First-principles data

DFT-r2SCAN run on low-density a-InGaZnO4 (ρ = 4.75 g/cm³), In atom (neighbours O at 2.07, 2.16, 2.16, 2.25 and 2.25 Å; nearest metal Ga at 2.97 Å; 2.15 Å from the defect) at an O vacancy (charge +1; the missing O was bonded to 3 In; nearest metals In at 1.8 Å, In at 2.0 Å, In at 2.2 Å, Zn at 3.2 Å and Zn at 3.4 Å) (remark: not checked against measurements; a learned potential made the glass; this method's Ga and In couplings were 30 to 70% too small in two measured radicals; the isotropic part lacks core polarization; this form is never the stable one in HSE06) finished: a_iso(¹¹⁵In) = 149 MHz, principal value of A(¹¹⁵In) with the smallest magnitude = 140 MHz, ¹¹⁵In hyperfine coupling tensor principal component (intermediate in magnitude) = 142 MHz, ¹¹⁵In HFCC (largest-magnitude principal component) = 165 MHz